Calculated properties

r2SCAN meta-GGA predicts that the Si-Si pair (Si$_\text{N}$–Si$_\text{N}$) in β-silicon nitride (q = -2, 3-fold coordinated N site, host N–Si bond lengths 1.73–1.74 Å) has a net atomic charge from Bader analysis for one N atom 3.5 Å from the center of the defect of -2.33 e, a 3-atom average of the N net atomic charge (Bader) at 3.8 Å from the defect center of -2.31 e, a net atomic charge from Bader analysis for one N atom 3.9 Å from the center of the defect of -2.31 e and a 2-atom average of the N net atomic charge (Bader) at 4.1 Å from the defect center of -2.31 e.